[DFT-r2SCAN] Sr6Ge5N2 (space group Pmmn): highest mode slope = 9.9 cm-1/GPa, highest mode Gruneisen parameter = 0.74, least Gruneisen parameter of modes from 50 cm-1 = 0.5, bulk modulus = 49 GPa
[DFT-r2SCAN] ordered Sn0.5Ge0.5O2 (space group Cmmm): highest mode slope = 5.8 cm-1/GPa, highest mode Gruneisen parameter = 1.61, least Gruneisen parameter of modes from 50 cm-1 = -4.8, bulk modulus = 226 GPa
[DFT-r2SCAN] Al2S3 (space group I41/amd): highest mode slope = 5.6 cm-1/GPa, highest mode Gruneisen parameter = 0.88, least Gruneisen parameter of modes from 50 cm-1 = -0.16, bulk modulus = 79 GPa
[DFT-r2SCAN] ordered AgGa0.5Al0.5O2 (space group P-3m1): highest mode slope = 4.9 cm-1/GPa, highest mode Gruneisen parameter = 1.09, least Gruneisen parameter of modes from 50 cm-1 = -1.1, bulk modulus = 164 GPa
[r2SCAN+rVV10] rocksalt NaI: highest mode slope = 16.7 cm-1/GPa, highest mode Gruneisen parameter = 2.50, least Gruneisen parameter of modes from 50 cm-1 = 2.5, bulk modulus = 19 GPa [expt.: bulk modulus 15.1 GPa (rocksalt, 293 K)]
[DFT-r2SCAN] ordered Cd0.2Zn0.8Se0.8S0.2 (space group Imm2): highest mode slope = 8.1 cm-1/GPa, highest mode Gruneisen parameter = 1.67, least Gruneisen parameter of modes from 50 cm-1 = -1.2, bulk modulus = 64 GPa
[r2SCAN+rVV10] GeSb2Se4 (space group R3m): highest mode slope = 2.1 cm-1/GPa, highest mode Gruneisen parameter = 0.31, least Gruneisen parameter of modes from 50 cm-1 = -0.02, bulk modulus = 32 GPa
[r2SCAN+rVV10] PtBa2 (space group R-3m): highest mode slope = 7.8 cm-1/GPa, highest mode Gruneisen parameter = 1.00, least Gruneisen parameter of modes from 50 cm-1 = 0.1, bulk modulus = 14 GPa
[DFT-r2SCAN] La2OSeF2 (space group R-3m): highest mode slope = 2.3 cm-1/GPa, highest mode Gruneisen parameter = 0.45, least Gruneisen parameter of modes from 50 cm-1 = 0.11, bulk modulus = 97 GPa
[DFT-r2SCAN] Ta2ZrN (space group P4/nmm): highest mode slope = 3.8 cm-1/GPa, highest mode Gruneisen parameter = 1.51, least Gruneisen parameter of modes from 50 cm-1 = 0.7, bulk modulus = 216 GPa
[DFT-r2SCAN] Zr5Ga2C3 (space group R-3m): highest mode slope = 3.8 cm-1/GPa, highest mode Gruneisen parameter = 0.93, least Gruneisen parameter of modes from 50 cm-1 = 0.93, bulk modulus = 146 GPa
[DFT-r2SCAN] AlNi4Zr5 (space group P4/m): highest mode slope = 3.2 cm-1/GPa, highest mode Gruneisen parameter = 1.54, least Gruneisen parameter of modes from 50 cm-1 = -0.3, bulk modulus = 140 GPa